Calculated properties

Q: What does r2SCAN+rVV10 give for the band of the Hf-O stretch of OH bonded to Hf (one mode per cell) at the reacting site after the step O-HfCl3* + H2O → O-HfCl2(OH)* + HCl (earlier: HfCl4 binds at O-H and loses Cl as HCl) on (101) surface of α-cristobalite SiO2 with 4.9 Q³ silanols/nm² (1.6 nm² surface cell) (remark: such values missed their lab check in r2SCAN+rVV10; the product may have lower forms; less sure, as it couples to atoms that were held)?
A: The wave number (harmonic) is 582 cm-1 and the harmonic frequency ω of the deuterated analog (D for H) is 556 cm-1.

Q: What does RPBE//rev-vdW-DF2 give for the reaction Cu(hfac)(vtms)* → Cu(vtms)* + hfac* on Al-terminated θ-CuAl2(001) precovered with 15.9 Al per nm² (1.83 nm² cell, hfac: hexafluoroacetylacetonate, vtms: vinyltrimethylsilane, SiC5H12) (remark: the saddle has no imaginary mode on a rigid slab; the surface itself rearranges; the top lies below the separated reactants or products)?
A: The energy of the activated complex relative to the reactant in the gas phase is -0.56 eV and the transition-state destabilisation relative to the clean surface, both energies referenced to the gas (positive = less stable) is 0.59 eV.

Task: estimate the r2SCAN meta-GGA result for an In atom (bonded to 5 O; to 4 O without the defect; 1.88 Å from the defect) at an O vacancy (charge +2; the missing O was bonded to 3 In; nearest metals In at 1.9 Å, In at 2.1 Å, In at 2.6 Å, Zn at 2.9 Å and Zn at 3.3 Å) in amorphous indium-zinc oxide (1:1 In:Zn) (remark: such values missed their lab check, which had only other elements; a learned potential made the glass).
Answer: C_Q (e²qQ/h) of ¹¹⁵In 358 MHz and EFG asymmetry parameter η 0.46

Task: estimate the optB88-vdW//rev-vdW-DF2 result for the reaction Mo(OH)* → MoO* + H* on Mo(321) (remark: the same calculation in rev-vdW-DF2 missed its lab check).
Answer: transition-state energy relative to the adsorbed reactant 0.93 eV

Q: What does DFT-LDA give for cation-anion co-doped m-Hf0.5Zr0.5O2 (P21/c), Y on 3.12% of cation sites, H on 1.56% of anion sites (cell and ions relaxed to zero stress, single Zr16Hf15YO63H SQS cell) (remark: not checked against measurements)?
A: The calculated energy band gap (counting any defect levels) is 3.77 eV.

Task: estimate the HSE06 hybrid DFT result for B(Si) in 3C-CSi in F-43m (minimum-energy configuration at every charge state) (remark: not checked against measurements).
Answer: ε(0/-1) − E_VBM at ΔV/V = -1.5% (hydrostatic) 0.342 eV, ε(0/-1) − E_VBM at ΔV/V = +1.5% (hydrostatic) 0.431 eV, ε(0/-1) − E_VBM at -2% (001) biaxial strain, lowest-energy orientation 0.250 eV, ε(0/-1) − E_VBM at +2% (001) biaxial strain, lowest-energy orientation 0.333 eV, defect level E(0/-1) − Ev in the most stable orientation, uniaxially stressed along [110] to -1% strain 0.314 eV and defect level E(0/-1) − Ev in the most stable orientation, uniaxially stressed along [110] to +1% strain 0.392 eV

Q: What does r2SCAN+rVV10 give for layered hexagonal (held flat) AlN with Sc on 16.7% of the cation sites (clamped to the wurtzite phase's (0001) plane at 0% biaxial strain, one quasi-random Al40Sc8N48 cell) (remark: not checked against measurements)?
A: The total energy difference with respect to the wurtzite-phase film is 330.3 meV per formula unit.

Task: estimate the LAK with a full core hole on r2SCAN geometries result for an O atom (neighbours Ga at 1.86 Å (which has 4 O), Ga at 1.97 Å (5 O), In at 2.11 Å (6 O); 2.4 Å from the defect) at an O vacancy (charge 0; the missing O was bonded to 2 Ga and 1 Zn; nearest metals Zn at 1.5 Å, Ga at 1.6 Å, Ga at 2.3 Å, Ga at 2.5 Å and Ga at 3.4 Å) in amorphous multicomponent oxide with In, Ga and Zn cations in a mole ratio of 2:1:1 (broadened by 1 eV, energy scale aligned to the experimental peak of ZnO) (remark: such values missed their lab check; a learned potential made the glass).
Answer: O K-edge absorption onset at a cross section of 0.25 Mb 531.61 eV, O K-edge absorption centroid position in the 528–548 eV window 539.02 eV, O K-edge NEXAFS peak position (1st of 3) 534.8 eV, energy of the 2nd of 3 maxima in the oxygen K-edge X-ray absorption spectrum 540.3 eV and O K-edge XANES peak position (peak 3 of 3) 545.5 eV

Task: estimate the rev-vdW-DF2//r2SCAN+rVV10 result for the reaction MoO2Cl* → MoO2* + Cl* (further dissociation; following MoO2Cl2 → MoO2Cl* + Cl*; the grafted Mo is bonded to three Ge of the surface) on clean Ge(100)-p(2×2) with buckled dimers (1.28 nm² supercell) (remark: not checked against measurements; a lower path may exist).
Answer: activation barrier 1.23 eV and reverse reaction barrier 0.48 eV

Task: estimate the r2SCAN+rVV10 result for HfCl4 adsorbed on a full inhibitor layer of acetic acid (bound by AcOH + OH* → C2H3O2* + H2O; 6.7 per nm²) on a-HfO2 (6.7 OH/nm²) (surface cell area 1.19 nm²) (remark: not checked against measurements; one patch of a glass that a learned potential made).
Answer: non-dissociative adsorption energy (negative if bound) -1.57 eV

Q: What does HISS give for an O dangling bond on an O with a single Hf neighbor near the interface of amorphous HfO2 on single-layer WS2 (2.0 Å into the amorphous HfO2 from interface 1, Fermi level at the VBM of monolayer WS2, against H2 molecules) (remark: one site in one model; not checked against measurements)?
A: The formation energy in charge state +1, referenced to the H-passivated site is 2.52 eV, the formation energy in charge state 0, referenced to the H-passivated site is 3.06 eV and the formation energy in charge state -1, referenced to the H-passivated site is 3.61 eV.

Task: estimate the transition-state theory on optB88-vdW//r2SCAN+rVV10 result for bis(ethylcyclopentadienyl)ruthenium adsorbed on a full inhibitor layer of bis(dimethylamino)dimethylsilane (bound by SiMe2(NMe2)2 + H* → SiC4H12N* + C2H7N; 1.8 per nm²) on a-Al2O3 (7.2 OH/nm²) (surface cell area 1.11 nm²) (remark: not checked against measurements; one patch of a glass that a learned potential made; the slab has a lower form; with estimated vibrations).
Answer: activation energy for molecular desorption from the Arrhenius equation at 250 °C 0.84 eV, base-10 logarithm of the rate constant for desorption of the intact molecule in s⁻¹ at 150 °C 8.2, base-10 logarithm of the rate constant for desorption of the intact molecule in s⁻¹ at 250 °C 10.2 and base-10 logarithm of the rate constant for desorption of the intact molecule in s⁻¹ at 350 °C 11.4